Compound  Space group  Case  Theory  Remark  Result
Ag2CdGeSe2Te2  C2, monoclinic  -  GGA-PBEsol  -  calculated occupied-unoccupied gap 0.058 eV
hexagonal tungsten silicide  -  -  optB86b-vdW  -  calculated occupied-unoccupied gap 0.000 eV
InGa5BAs7  R3m, rhombohedral  -  HISS  -  calculated occupied-unoccupied gap 0.099 eV
In3BN4  P-43m, cubic  -  r²SCAN+SOC  -  calculated occupied-unoccupied gap 0.023 eV
double perovskite Ba2MgUO6  -  neutral hydrogen interstitial defect, 40-atom cell  DD-RSH-CAM  -  calculated occupied-unoccupied gap 4.201 eV; net spin magnetic moment per cell 1 μ_B; largest on-site spin moment 1.105 μ_B
MgY2Te4  I41/amd, tetragonal  bismuth replacing tellurium, 1 in 16  vdW-DF-C09  -  calculated occupied-unoccupied gap 0.000 eV
Sr3Cd2P4  C2/m, monoclinic  germanium replacing phosphorus (8-fold site), 1 in 16  HSE06 hybrid DFT  -  calculated occupied-unoccupied gap 0.000 eV
Bi4Si3O12  I-43d  V substituting for Si, 1 in 6  HSE06 hybrid DFT  -  calculated occupied-unoccupied gap 3.030 eV; net spin magnetic moment per cell 1 μ_B; largest on-site spin moment 0.773 μ_B
ordered BeCd0.25Zn0.75Te2  P3m1, trigonal  neutral vacant beryllium site (site 1 of 4), 48-atom cell  GGA-PBEsol  -  calculated occupied-unoccupied gap 0.000 eV
ordered Cd0.125Zn0.875S  Pm, monoclinic  arsenic replacing sulfur (site 6 of 8), 1 in 16  HSE06 hybrid DFT  -  calculated occupied-unoccupied gap 0.000 eV
ordered In0.5Al1.5BAs3  P1, triclinic  lead replacing aluminum (site 2 of 3), 1 in 6  r²SCAN+SOC  -  calculated occupied-unoccupied gap 0.000 eV
SbTe  P-3m1, trigonal  phosphorus replacing antimony (site 2 of 3), 1 in 24  vdW-DF3-opt1  -  calculated occupied-unoccupied gap 0.036 eV
Ba3Mn2WO9  P-3m1, trigonal  neutral lithium interstitial defect, 30-atom cell  WC  doubtful: the moment doesn't fit the electron count, so bands are partly filled on this k-mesh  calculated occupied-unoccupied gap 0.000 eV
ordered Sn0.375Ge0.625Se0.125Te0.875  P1, triclinic  -  GGA-PBEsol  -  calculated occupied-unoccupied gap 0.192 eV; calculated widest DOS gap near the Fermi level EF 0.276 eV
In3Ga2Al2Sb7  Cm, monoclinic  neutral antisite gallium on the antimony sublattice (site 4 of 7), 42-atom cell  GGA-PBEsol  -  calculated occupied-unoccupied gap 0.000 eV
ordered Sn0.4375Ge0.375Si0.1875  Pm, monoclinic  -  optB88-vdW  -  calculated occupied-unoccupied gap 0.000 eV
ScZn2BiO6  R3, rhombohedral  neutral antisite scandium on the zinc sublattice (site 1 of 2), 40-atom cell  r²SCAN50  -  calculated occupied-unoccupied gap 3.805 eV; net spin magnetic moment per cell 1 μ_B; largest on-site spin moment 0.211 μ_B
SrRu2O6  P-31m, trigonal  selenium replacing oxygen, 1 in 18  HSE06 hybrid DFT  -  calculated occupied-unoccupied gap 0.000 eV
Rb2PdI2Br4  I4/mmm, tetragonal  selenium replacing bromine, 1 in 16  r2SCAN meta-GGA  -  calculated occupied-unoccupied gap 0.000 eV
Cu2ZnSnS4  P-42c  neutral Zn interstitial, 32-atom cell  r2SCAN meta-GGA  -  calculated occupied-unoccupied gap 0.196 eV
germanium(IV) selenide (GeSe2)  I-42d, tetragonal  tungsten replacing germanium, 1 in 10  GW (G₀W₀@r²SCAN)  -  calculated occupied-unoccupied gap 1.206 eV
ordered Cd0.8Hg0.2S0.6Te0.4  Cm, monoclinic  neutral vacant tellurium site (site 1 of 2), 30-atom cell  r²SCAN+D4  -  calculated occupied-unoccupied gap 0.000 eV
GeSi7  I-42m  neutral Si vacancy (site 2 of 3), 32-atom cell  r2SCAN meta-GGA  -  calculated occupied-unoccupied gap 0.000 eV
LiBa4Ta3O12  Im-3m, cubic  neutral antisite lithium on the tantalum sublattice, 40-atom cell  r²SCAN+D3(BJ)-ATM  -  calculated occupied-unoccupied gap 0.000 eV
SrGe2  Pnma  neutral Ge vacancy (site 1 of 3), 24-atom cell  DFT-LDA  -  calculated occupied-unoccupied gap 0.000 eV
LiMnSb  P4/nmm, tetragonal  selenium replacing antimony, 1 in 8  GGA-PBEsol  -  calculated occupied-unoccupied gap 0.000 eV
AgSbTe2  Fd-3m  Cl substituting for Te, 6.25% Cl  r²SCAN+D4  -  calculated occupied-unoccupied gap 0.000 eV
pilsenite (Bi4Te3)  -  antimony replacing bismuth (6-fold site), 25% Sb  optB86b-vdW  doubtful: the k-points may have missed a band edge, or a crossing of bands  calculated occupied-unoccupied gap 0.055 eV
In3Ga3AlSb7  Cm, monoclinic  neutral hydrogen interstitial defect, 42-atom cell  HSEsol  -  calculated occupied-unoccupied gap 0.000 eV
Sr2H3B5O11  C2, monoclinic  neutral vacant hydrogen site (1-fold site), 42-atom cell  r2SCAN meta-GGA  -  calculated occupied-unoccupied gap 2.120 eV
LaAsP  P21/c, monoclinic  germanium replacing arsenic, 25% Ge  GGA-PBEsol  -  calculated occupied-unoccupied gap 0.000 eV
Ti4InN3  P63/mmc, hexagonal  phosphorus replacing nitrogen (site 2 of 2), 4.17% P  GGA-PBEsol  -  calculated occupied-unoccupied gap 0.000 eV